reduced-density amorphous InGaZnO$_4$ (ρ = 4.75 g cm⁻³), In atom (with a share of the trapped electrons; neighbours O at 2.15, 2.25, 2.50 and 2.52 Å; nearest metal Zn at 2.70 Å; 2.47 Å from the defect) at an O vacancy holding one H (charge -1; as H on metal; the missing O was bonded to 1 In, 1 Ga and 1 Zn; nearest metals Zn at 1.6 Å, Ga at 2.0 Å, In at 2.5 Å, Ga at 3.2 Å and Zn at 3.7 Å) by LAK on r2SCAN geometries (remark: such values missed their lab check, which had only other elements; a learned potential made the glass; metals trap two of the electrons, and in HSE06 such forms are almost never as stable as charge +1) -> ¹¹⁵In quadrupole coupling C_Q (eQV_zz/h) 283 MHz, quadrupole asymmetry parameter η 0.87